AcBaNO3Si (Pnma) / DFT-r2SCAN / energy of formation -2.87 eV per atom
GaSbTe (Pnma) / DFT-r2SCAN / energy of formation -0.17 eV per atom
Mg2S4TeZn3 (R3m) / DFT-r2SCAN / energy of formation -1.11 eV per atom
F36KNa11Rh6 (P321) / DFT-r2SCAN / energy of formation -2.36 eV per atom
NbO(PO4) (P4/nmm) / DFT-HSE06 / energy of formation -2.58 eV per atom
Al2Si34C35O (Pmm2) / DFT-r2SCAN / energy of formation -0.34 eV per atom
RuIr (P-6m2) / DFT-r2SCAN / energy of formation -0.03 eV per atom
SrCaAl4Te8 (P422) / r2SCAN+rVV10 / energy of formation -0.94 eV per atom